Ba3Ni2Sn7 in Cmmm
functional: r2SCAN meta-GGA
reflectance (450 nm): 57 %
reflectance (550 nm): 50 %
reflectance (633 nm): 50 %
reflectance (650 nm): 51 %

europium chromium oxide EuCrO₄ in I4₁/amd
functional: r2SCAN meta-GGA
absorption of a small sphere in water (400 to 700 nm): 4.0 μm²/μm³
absorption of a small sphere in water (700 to 1350 nm): 6.4 μm²/μm³

La3Os2O10 in C2/m
functional: r2SCAN meta-GGA
gap slope with pressure: -5.2 meV/GPa
theoretical gap slope with log volume: 0.65 eV
theoretical least direct gap slope with log volume: 0.21 eV
log moment slope with log volume: 3.24
hydrostatic bulk modulus: 126 GPa

intermetallic Pd₆PtZn₅ in Immm
functional: r2SCAN meta-GGA
absorption of a small sphere in water (400 to 700 nm): 19 μm²/μm³
absorption of a small sphere in water (700 to 1350 nm): 4.7 μm²/μm³

Y2Ru2CP2 in C2/m
functional: r2SCAN meta-GGA
mean Bader basin volume (Y): 14.8 Å³
mean Bader basin volume (Ru): 16.7 Å³
mean Bader basin volume (C): 12.5 Å³
mean Bader basin volume (P): 19.9 Å³

intermetallic Hf₃Ag in Pm3̄n
functional: r2SCAN meta-GGA
interband ε2 (3 eV): 12
interband ε2 (5 eV): 5.7

CoGeNa₂O₄ in Pc
functional: r2SCAN+U
gap slope with pressure: 22.3 meV/GPa
theoretical gap slope with log volume: -1.66 eV
theoretical least direct gap slope with log volume: -2.11 eV
log moment slope with log volume: 0.01
hydrostatic bulk modulus: 74.3 GPa

PScSe in P4/nmm
functional: r2SCAN meta-GGA
colour CIELAB (L*): 70
colour CIELAB (a*): 4
colour CIELAB (b*): -5
colour CIELAB (C*): 6